Calculated properties

beta-Si3N4, Ge_N center, 3-fold Si-coordinated N site, mean distance 1.73 Å, total magnetic moment 1 μB for q = 0 and 0 μB for q = -1, metastable configuration for q = -1 by HSE06 hybrid DFT (remark: one charge is never the lowest (negative U); such barriers missed their lab check, and real ones can be far lower) => classical electron-capture energy barrier from the crossing of the configuration-coordinate curves, initial charge 0 0.27 eV, nonradiative electron capture barrier in the Marcus approximation, charge state 0 before capture 0.26 eV
single La interstitial in amorphous SiOₓ, x = 1.5, in charge state +1, mean value across supercells by r2SCAN meta-GGA (remark: the glass is a bond-switching model) => M_tot at the migration IS 0 μB, La nearest-neighbor distance before migration 2.10 angstrom, distortion energy of the amorphous matrix in the initial state of migration 5.92 eV
YAG (Y3Al5O12) [Ia-3d], N on O's site, with the pure elements as reservoirs by HSE06 hybrid DFT (remark: an unsure finite-size correction; not checked against measurements) => E_form at the VBM (q = +5) -1.27 eV
the reaction Rh(CH3CH(CH2)CH3)F* → RhF* + CH3CH(CH2)CH3* on Al/Rh-terminated RhAl(110) by optB88-vdW//rev-vdW-DF2 (remark: the same calculation in rev-vdW-DF2 missed its lab check; further bonds break past the saddle) => activation energy (E_a) relative to the adsorbed reactant state 0.76 eV
tetragonal BaTiO3 [P4mm, tetragonal], Sn_Ba center by DD-RSH-CAM (remark: the perfect host is probably unstable at 0 K) => d_NN(Sn–O) at q = +2 2.04 angstrom, distance of the Sn atom from the lattice site, charge +2 0.95 angstrom, d_NN(Sn–O) at q = +1 2.10 angstrom, distance of the Sn atom from the lattice site, charge +1 0.84 angstrom, d_NN(Sn–O) at q = 0 2.25 angstrom, distance of the Sn atom from the lattice site, charge 0 0.59 angstrom
F-43m GaAs containing 8.1×10²⁰ cm⁻³ of S_As defects (3.7% of As sites), periodically doped with neutral impurities, r2SCAN cell parameters from before doping, excluding SOC by TASK on r2SCAN geometries (remark: not checked against measurements) => energy shift on doping of the lowest component of the split conduction band minimum -0.238 eV, spectral weight carried by the lowest level arising from the conduction-band-edge splitting 74 %, dopant-induced shift of the second-lowest CBM sublevel 0.251 eV, unfolded spectral weight of the second-lowest component of the split conduction band minimum 25 %
AuAl2 [Fm-3m, cubic], V_Al–H complex, H coordinated by 1 Au and 1 Al, vacancy formation energy included, H referenced to H2 gas and removed Al to elemental Al by r2SCAN+rVV10 on rescaled r2SCAN geometries (remark: not checked against measurements) => E_sol (no ZPE) 2.28 eV, ZPE-corrected solution energy (ZPE from r2SCAN) 2.30 eV
amorphous phase of In-Ga-Zn-O with 10:1:1 cation stoichiometry, O atom (bonded to 4 In at 2.11 to 2.35 Å) (the lower in coupling of 2 such), pristine, quenched model 4 by HSE06 on r2SCAN geometries (remark: such values missed their lab check; a learned potential made the glass) => electric quadrupole coupling constant C_Q of the O-17 nucleus 2.63 MHz